Computed values

| Formula | Symmetry | Case | Theory | Remark | Substitution energy [eV] |
|---|---|---|---|---|---|
| Cu3PSe4 | I-42m, no. 121 | phosphorus-site tin (SnP), 1/5 substitution | r²SCAN+D3(BJ) | - | -1.00 |
| D019 Ti3In | P63/mmc | Pd substituting for In, 1 in 6 | DFT (PBEsol) | - | 0.29 |
| Ba3Hf2ZrO9 | P-3m1, no. 164 | hafnium-site bismuth (BiHf), 1/6 substitution | DFT (PBEsol) | - | 8.53 |
| SrMgAuAg | R3m, no. 160 | strontium-site hafnium (HfSr), 1/13 substitution | MS-PBEl | doubtful: it includes the strain energy of another functional's geometry | 2.02 |
| SiC | C2 | Ge substituting for Si (site 2 of 3), 1 in 15 | MACE-MPA-0 (machine-learned potential) | - | 0.59 |
| Pt3NiAl2 | C2/m, no. 12 | platinum-site silver (AgPt) (next to 6 Al, 2 Ni and 4 Pt), 1/18 substitution | r2SCAN meta-GGA | - | 1.60 |
| Rb2MoO2S2 | C2/c | V substituting for Mo, 1 in 4 | r²SCAN+D3(BJ) | - | 0.17 |
| Ti3Cu4Al | Pmm2 | Ni substituting for Cu (site 3 of 3), 1 in 16 | MACE-MPA-0 (machine-learned potential) | - | -0.55 |
| Sc2IrNi3 | R-3m, no. 166 | scandium-site lutetium (LuSc), 1/8 substitution | r2SCAN meta-GGA | doubtful: it includes the strain energy of another functional's geometry | 0.07 |
| CaH2PbO2Br2 | Cm, no. 8 | oxygen-site sulfur (SO) (3-fold site), 1/8 substitution | OFR2 | doubtful: it includes the strain energy of another functional's geometry | 2.85 |
| Ti2V2GeSi | P4mm | Zr substituting for V, 1 in 8 | r²SCAN+SOC | doubtful: it includes the strain energy of another functional's geometry | 0.95 |
| B2 IrAl | Pm-3m | Zr substituting for Ir, 1 in 16 | DFT (PBEsol) | - | 2.85 |